Simulation summary

Formula, Symmetry, Case, Functional, Remark, Result
MgZnO₂(101̄0), P3m1, "top layer MgO, then ZnO, from the bulk band edges", DFT (r2SCAN), -, electron affinity 2.9 eV
SrTeO3·H2O, P21/c, "(010) surface, ending in O over Te, from the bulk band edges", r2SCAN+rVV10, -, ionization energy 6.7 eV
WRu₇, P6̄m2, Mo in dilute solid solution, DFT (r2SCAN), it replaces W, heat of solution at saturation -0.01 eV; change of volume -0.4 Å³ per solute atom
Ba4SrCa4, I4/mmm, "(110) surface, ending in Ba2Ca over SrCa2", DFT (r2SCAN), -, tensile surface stress averaged over directions 0.3 N/m
YIrO₄(101̄), P2₁/c, "top layer half a layer of O, then half a layer of O and O", DFT (r2SCAN), -, surface energy 1.7 J/m2
NiGe(101̄0), P6₃/mmc, "top layer Ge, then 2 Ni", DFT (r2SCAN), -, outer atoms move out from slab middle (Ge) -0.24 Å
Ge₂TeSe, Pm, "Ge-site Co (Co_Ge), Wyckoff site 1b, x = 0.46, y = 0.5, z = 0.47, growth conditions minimizing the defect formation energy", r2SCAN+rVV10 with HSE06 band edges, further charges may be stable, formation energy with Fermi level in mid gap 0.75 eV
double perovskite Ba2MgWO6, Fm-3m, interstitial H, r2SCAN with HSE06 band edges, further charges may be stable, transition level above valence band (+1/0) 3.46 eV; transition level below conduction band (+1/0) 0.86 eV
AgGaTeSe, Cc, "F on Se's site, in the growth that favours it most", r2SCAN+rVV10 with HSE06 band edges, -, formation energy with Fermi level in mid gap 1.76 eV
Li₅ReO₆, C2/m, Re-site Mo (Mo_Re), r2SCAN with HSE06 band edges, -, emission width at 300 K (electron capture at charge 0) 0.75 eV
β-NaFeO2-type CdGeN₂(110), -, "top layer CdN, then Cd, from the bulk band edges", hybrid DFT (HSE06), -, ionization energy 5.8 eV
TlDySe₂, R3̄m, Tl-site Pb (Pb_Tl), r2SCAN+rVV10 with HSE06 band edges, further charges may be stable; 4f levels left out, transition level above valence band (+1/0) 1.21 eV; transition level below conduction band (+1/0) 0.49 eV
BaZnGeSe₄(010), Ama2, "top layer Se, then GeSe₂ (out of ZnGeSe₂), Zn (out of ZnGeSe₂), Se and 2 Ba", r2SCAN+rVV10, -, surface energy 0.6 J/m2
HgCd2O3, R-3m, Mn on Cd's site, r2SCAN with HSE06 band edges, further charges may be stable, unpaired electrons (charge +2) 3
CaWO4, I41/a, W on Ca's site, r2SCAN with HSE06 band edges, -, unpaired electrons (charge +4) 0.00; unpaired electrons (charge +3) 1; unpaired electrons (charge +2) 2; unpaired electrons (charge +1) 1; unpaired electrons (charge 0) 0.00; unpaired electrons (charge -1) 1
CaFeO₂Cl(101̄), C2/m, "top layer Cl, then FeO₂, from the bulk band edges", r2SCAN+U, -, electron affinity 3.6 eV